Simulation summary

| Crystal | Space group | Case | Functional | Remark | Result |
|---|---|---|---|---|---|
| tetragonal zirconium orthosilicate | No. 141 | P(Si)–H(i) pair, charge 0, atom: P with 1 H at 1.39 Å and 4 O at 1.61 to 1.67 Å, part of the defect | r2SCAN ΔSCF | such values missed their lab check, which had only other elements | core-level P 2p binding-energy shift (relative to P on Si's site at charge +1) -1.38 eV; initial-state part of the P 2p shift (relative to P on Si's site at charge +1) -0.99 eV; final-state (screening) part of the P 2p shift (relative to P on Si's site at charge +1) -0.39 eV |
| zinc-blende GaP | F-43m | Cd on Ga's site next to a vacancy of P, charge -2, atom: P with 3 Ga at 2.32 to 2.33 Å and 1 Cd at 2.59 Å, 2.6 Å from the defect | HSE06 ΔSCF on r2SCAN geometries | such values missed their lab check, which had only other elements; one k-point can split like atoms by about 0.3 eV | core-level P 2p binding-energy shift (relative to the perfect crystal) -1.05 eV |
| zinc blende indium(III) phosphide | No. 216 | P(In)–Va(In) pair, charge -1, atom: P with 3 In at 2.52 to 2.53 Å, 2.2 Å from the defect | HSE06 ΔSCF on r2SCAN geometries | such values missed their lab check, which had only other elements; one k-point can split like atoms by about 0.3 eV | core-level P 2p binding-energy shift (relative to the perfect crystal) -0.93 eV |
| 4H-silicon carbide | - | P(Si)–Ti(Si) pair, 4H polytype, charge +1, on the Si site with 4 C at 1.88 to 1.89 Å, atom: P with 4 C at 1.78 to 1.83 Å, part of the defect | r2SCAN ΔSCF | such values missed their lab check, which had only other elements | core-level P 2p binding-energy shift (relative to P on Si's site at charge +1) -0.07 eV; initial-state part of the P 2p shift (relative to P on Si's site at charge +1) -0.07 eV; final-state (screening) part of the P 2p shift (relative to P on Si's site at charge +1) 0.00 eV |